{"formula": "(101) surface of α-cristobalite SiO₂ with 4.9 Q³ silanols per nm²", "case": "reaction O-H* + Si(OMe)4 → O-Si(OMe)3* + MeOH (first ligand exchange), in-plane supercell area of 1.63 nm²", "xc": "RPBE//r2SCAN+rVV10", "remark": "r2SCAN+rVV10 missed its lab check on barriers; a higher saddle may lie on the way", "E_act (adsorbed reactants → TS) [eV]": 1.58, "energy of the transition state with respect to the infinitely separated reactants [eV]": 1.60, "E(TS) − E(adsorbed products) [eV]": 1.54}
{"formula": "H-saturated 4H-SiC(0001) surface, one H per top Si", "case": "reaction Si-H* + InMe3 → Si-InMe2* + CH4 (ligand exchange on a hydrogen-ended surface), in-plane supercell area of 0.98 nm²", "xc": "RPBE//r2SCAN+rVV10", "remark": "not checked against measurements; on the hexagonally stacked one of this polytype's two terraces", "E_act (adsorbed reactants → TS) [eV]": 1.98, "energy of the transition state with respect to the infinitely separated reactants [eV]": 2.19, "E(TS) − E(adsorbed products) [eV]": 2.50, "effective barrier with desorption included (largest climb from any state to a later one along the reaction path) [eV]": 2.19}
{"formula": "H-terminated Ge(110) (one H per surface Ge atom)", "case": "etch step (*Ge)(*GeH)2GeCl + HCl(g) → (*GeH)2GeCl2 + *GeH (HCl breaking the Ge-Ge back bond), simulation cell of 1.36 nm²", "xc": "r2SCAN+rVV10", "remark": "this method missed its lab check on barriers", "E_act (adsorbed reactants → TS) [eV]": 1.94, "ETS (relative to separated reactants) [eV]": 1.71, "reverse barrier height [eV]": 1.81}
{"formula": "α-Al₂O₃(0001) bearing 15.3 bridging OH per nm² (hydroxylated)", "case": "reaction O-AlMeCl* + O → O-AlCl(CH2)* + OH (hydrogen abstraction by a radical; following O-H* + AlMe2Cl → O-AlMeCl* + CH4; the grafted Al is bonded to one O and two OH of the surface), in-plane supercell area of 1.37 nm²", "xc": "RPBE//r2SCAN+rVV10", "remark": "not checked against measurements", "E_act (adsorbed reactants → TS) [eV]": 0.18, "energy of the transition state with respect to the infinitely separated reactants [eV]": -0.16, "E(TS) − E(adsorbed products) [eV]": 0.55, "effective barrier with desorption included (largest climb from any state to a later one along the reaction path) [eV]": 0.39}
{"formula": "unpassivated Si(111)-2×2 surface with silicon adatoms", "case": "reaction Si2Cl6(g) → Si2Cl5* + Cl* (dissociative adsorption; Si2Cl5 goes to the Si rest atom and Cl to the Si adatom) at an adatom and the nearest rest atom (bare Si and bare Si), A = 1.54 nm² per surface cell", "xc": "RPBE//r2SCAN+rVV10", "remark": "r2SCAN+rVV10 missed its lab check on barriers", "barrier height referenced to the adsorbed state [eV]": 0.65, "TS energy vs. separated reactants [eV]": 0.89, "activation energy of the reverse reaction [eV]": 1.97, "effective energy barrier (largest climb from any state to any later state on the path) [eV]": 0.89}
{"formula": "(2×1)-reconstructed Si₀.₅Ge₀.₅(100) surface with each dimer atom terminated by one fluorine atom", "case": "etch step (*Ge)(*Si)GeF2 + H(g) → (*Si)GeHF2 + *Ge• (H• breaking the Ge-Ge back bond; once the site has reacted with 1 F2), at a site with one Ge that starts bonded to F at 1.72, F at 1.78, Si at 2.40 and Ge at 2.43 Å, whose 2.43 Å bond breaks, 1.22 nm² cell", "xc": "r2SCAN+rVV10", "remark": "this method missed its lab check on barriers; for an etchant aimed at that atom, though a free one may go elsewhere; no saddle was found; one random arrangement of the alloy; semilocal DFT tends to lower or remove radicals' barriers", "activation energy relative to the start of the reaction path [eV]": 0.00}
{"formula": "Ru(0001) with a terrace I density of 1.0 per nm²", "case": "etch step *Ru + *I → RuI(g) (the Ru is an adatom, and takes I from the terrace), surface area of 1.01 nm² per cell", "xc": "RPBE//r2SCAN+rVV10", "remark": "not checked against measurements; its electronic state is in doubt; the products lie above the transition state; the saddle covers only part of the step", "forward activation energy [eV]": 0.15}
{"formula": "hydroxylated bixbyite Y₂O₃(111), OH_br density = 3.1 nm⁻² (br = bridging)", "case": "reaction O-H* + Y(MeCp)3 → O-Y(MeCp)2* + MeCpH (first ligand exchange), A = 1.94 nm² per surface cell", "xc": "RPBE//r2SCAN+rVV10", "remark": "r2SCAN+rVV10 missed its lab check on barriers; a higher saddle may lie on the way", "barrier height referenced to the adsorbed state [eV]": 0.97, "TS energy vs. separated reactants [eV]": 1.43, "reverse activation barrier measured from the adsorbed final state [eV]": 0.73}